DFT results

Formula, System, Functional, Remark, Arrhenius Ea for molecular desorption at 250 °C [eV], log10 of the pre-exponential factor for molecular desorption in s⁻¹ at 250 °C, log10 of the first-order rate constant for molecular desorption in s⁻¹ at 150 °C, log10 of the first-order rate constant for molecular desorption in s⁻¹ at 250 °C, log10 of the first-order rate constant for molecular desorption in s⁻¹ at 350 °C
amorphous SiO2 surface with an OH density of 4.1 nm⁻², "trimethylaluminium adsorbed on a full inhibitor layer of bis(dimethylamino)dimethylsilane (bound by SiMe2(NMe2)2 + H* → SiC4H12N* + C2H7N; 2.1 per nm²), in-plane cell area 1.45 nm²", transition-state theory on r2SCAN+rVV10, not checked against measurements; one patch of a glass that a learned potential made; the slab has a lower form; with estimated vibrations, 1.26, 18.9, 3.9, 6.7, 8.7